{"formula": "gamma-InSe", "case": "(0001)-plane biaxial strain: -1%", "xc": "rev-vdW-DF2", "strain energy [meV atom⁻¹]": 1.397, "avg. in-plane stress (+ = tension) [GPa]": -0.745}
{"formula": "MgPb2Se3", "sg": "P-3m1", "case": "+1.2% biaxial strain in the (0001) plane", "xc": "PET-OMat-S (machine-learned potential)", "strain energy [meV atom⁻¹]": 1.741, "avg. in-plane stress (+ = tension) [GPa]": 0.827}
{"formula": "AgSnGaF6", "sg": "P3, trigonal", "case": "(0001)-plane biaxial strain: -3%", "xc": "PBEsol+D3(BJ)", "remark": "doubtful: this method may have relaxed the cell to another structure than the given one", "strain energy [meV atom⁻¹]": 7.666, "avg. in-plane stress (+ = tension) [GPa]": -3.390}
{"formula": "Cd4ZnS4Se", "sg": "R3m", "case": "+2.4% biaxial strain in the (0001) plane", "xc": "Stillinger-Weber (force field)", "strain energy [meV atom⁻¹]": 11.82, "avg. in-plane stress (+ = tension) [GPa]": 3.138}
{"formula": "wurtzite GaN", "case": "shear strain of +6.75% between the [1-100] and [11-20] directions", "xc": "LDA", "strain energy [meV atom⁻¹]": 17.47, "shear stress σ_s [GPa]": 7.431}
{"formula": "Ga3AlPAs3", "sg": "P3m1", "case": "+1% biaxial strain in the (0001) plane", "xc": "r2SCAN", "strain energy [meV atom⁻¹]": 2.492, "avg. in-plane stress (+ = tension) [GPa]": 1.770}
{"formula": "alpha-quartz GeO2", "case": "shear strain of +6.75% between the [1-100] and [11-20] directions", "xc": "r2SCAN", "strain energy [meV atom⁻¹]": 3.791, "shear stress σ_s [GPa]": 1.342}
{"formula": "LuMgNO", "sg": "P4/mmm, tetragonal", "case": "(110)-plane biaxial strain: +2%", "xc": "PET-OMAD-S (machine-learned potential)", "strain energy [meV atom⁻¹]": 9.584, "avg. in-plane stress (+ = tension) [GPa]": 6.108}
{"formula": "KNaTiF6", "sg": "P312, trigonal", "case": "(10-10)-plane biaxial strain: +3%", "xc": "PET-OMat-S (machine-learned potential)", "strain energy [meV atom⁻¹]": 3.200, "avg. in-plane stress (+ = tension) [GPa]": 0.952}
{"formula": "Mg3Cu2In", "sg": "P4/mmm", "case": "-1.5% biaxial strain in the (001) plane", "xc": "PBEsol", "remark": "doubtful: the k-mesh, or the interpolation on it, may be too coarse", "strain energy [meV atom⁻¹]": 3.081, "avg. in-plane stress (+ = tension) [GPa]": -2.039}
{"formula": "Al6P2AsSb3", "sg": "P3m1, trigonal", "case": "(11-20)-plane biaxial strain: -3%", "xc": "r2SCAN+D3(BJ)", "strain energy [meV atom⁻¹]": 20.06, "avg. in-plane stress (+ = tension) [GPa]": -4.285}
{"formula": "zinc-blende InP", "sg": "F-43m", "case": "-2.25% biaxial strain in the (110) plane", "xc": "GFN1-xTB (tight binding)", "strain energy [meV atom⁻¹]": 9.447, "avg. in-plane stress (+ = tension) [GPa]": -2.524}
{"formula": "PdIn2", "sg": "I4/mcm, tetragonal", "case": "(100)-plane biaxial strain: +1.6%", "xc": "PBEsol", "remark": "doubtful", "strain energy [meV atom⁻¹]": 3.926}
{"formula": "δ′-NbN", "sg": "P63/mmc, hexagonal", "case": "(11-20)-plane biaxial strain: -0.5%", "xc": "PET-OMat-S (machine-learned potential)", "strain energy [meV atom⁻¹]": 1.114, "avg. in-plane stress (+ = tension) [GPa]": -3.198}
{"formula": "Li2AgAsS4", "sg": "I-42m, tetragonal", "case": "(100) biaxial strain, ε_∥ = +4.5%, ε_⊥ = 0", "xc": "PBEsol", "strain energy [meV atom⁻¹]": 19.79, "avg. in-plane stress (+ = tension) [GPa]": 3.154}
{"formula": "CsCl-type RhIn", "case": "(001)-plane biaxial strain: -2%", "xc": "r2SCAN", "remark": "doubtful", "strain energy [meV atom⁻¹]": -2.102}
{"formula": "ordered W0.5Mo0.5O3", "sg": "R3m, rhombohedral", "case": "ε_[0001] = +1%, uniaxial", "xc": "PBEsol", "strain energy [meV atom⁻¹]": 0.634, "σ (uniaxial, tension positive) [GPa]": 1.448}
{"formula": "CuC2N3", "sg": "Cmcm", "case": "-1% biaxial strain in the (001) plane", "xc": "r2SCAN+D3(BJ)", "strain energy [meV atom⁻¹]": 0.275, "avg. in-plane stress (+ = tension) [GPa]": -0.350}
{"formula": "MgHg4S4Se", "sg": "R3m", "case": "+0.8% biaxial strain in the (0001) plane", "xc": "PBEsol+D3(BJ)", "strain energy [meV atom⁻¹]": 0.796, "avg. in-plane stress (+ = tension) [GPa]": 0.639}
{"formula": "CaNi4O8", "sg": "R-3m", "case": "-1% uniaxial strain along [0001]", "xc": "PET-OMat-S (machine-learned potential)", "strain energy [meV atom⁻¹]": 0.416, "σ (uniaxial, tension positive) [GPa]": -1.132}
{"formula": "antiperovskite Ti3InN", "case": "(001) biaxial strain, ε_∥ = +2%, ε_⊥ = 0", "xc": "PET-OMat-S (machine-learned potential)", "strain energy [meV atom⁻¹]": 10.13, "avg. in-plane stress (+ = tension) [GPa]": 5.299}
{"formula": "ordered Si0.5Ge0.5", "sg": "Imm2, orthorhombic", "case": "(001)-plane biaxial strain: -0.8%", "xc": "GFN1-xTB (tight binding)", "strain energy [meV atom⁻¹]": 1.180, "avg. in-plane stress (+ = tension) [GPa]": -0.980}
{"formula": "zinc-blende InSb", "sg": "F-43m", "case": "+4.5% biaxial strain in the (111) plane", "xc": "PET-OMat-S (machine-learned potential)", "strain energy [meV atom⁻¹]": 32.03, "avg. in-plane stress (+ = tension) [GPa]": 2.986}
{"formula": "Tl2SiSe3", "sg": "P-1, triclinic", "case": "(001) biaxial strain, ε_∥ = -2.4%, ε_⊥ = 0", "xc": "r2SCAN", "strain energy [meV atom⁻¹]": 4.624, "avg. in-plane stress (+ = tension) [GPa]": -1.130}
{"formula": "Rb2NaInF6", "sg": "I4/m", "case": "+3.6% biaxial strain in the (110) plane, other dimensions held", "xc": "PET-MAD-S 1.6 (machine-learned potential)", "remark": "doubtful", "strain energy [meV atom⁻¹]": 12.00, "avg. in-plane stress (+ = tension) [GPa]": 2.923}
{"formula": "ScAl4N5", "sg": "I-4m2", "case": "-1.5% uniaxial strain along [100]", "xc": "PET-MAD-S 1.6+D3(BJ) (machine-learned potential)", "strain energy [meV atom⁻¹]": 2.395, "σ (uniaxial, tension positive) [GPa]": -4.675}
{"formula": "Sr3Ti2ZrO9", "sg": "P-3m1, trigonal", "case": "(0001)-plane biaxial strain: -2.4%", "xc": "PBEsol", "strain energy [meV atom⁻¹]": 15.37, "avg. in-plane stress (+ = tension) [GPa]": -8.363}
{"formula": "In5SnSb3Te", "sg": "P1", "case": "-2.4% uniaxial strain along [010]", "xc": "PBEsol", "strain energy [meV atom⁻¹]": 2.892, "σ (uniaxial, tension positive) [GPa]": -1.121}
{"formula": "Rb2ZrCl2I4", "sg": "C2/m", "case": "+1% biaxial strain in the (001) plane", "xc": "r2SCAN", "strain energy [meV atom⁻¹]": 0.676, "avg. in-plane stress (+ = tension) [GPa]": 0.270}
{"formula": "NaH2N", "sg": "P-421m", "case": "-1.5% biaxial strain in the (001) plane", "xc": "rVV10", "strain energy [meV atom⁻¹]": 0.789, "avg. in-plane stress (+ = tension) [GPa]": -0.866}
{"formula": "AlB4N5", "sg": "Imm2, orthorhombic", "case": "(001)-plane biaxial strain: -1%", "xc": "PET-OMat-S+D3(BJ) (machine-learned potential)", "strain energy [meV atom⁻¹]": 2.915, "avg. in-plane stress (+ = tension) [GPa]": -6.933}
{"formula": "Ca2MgN2", "sg": "C2/m, monoclinic", "case": "(001)-plane biaxial strain: -0.5%", "xc": "r2SCAN", "strain energy [meV atom⁻¹]": 0.437, "avg. in-plane stress (+ = tension) [GPa]": -0.810}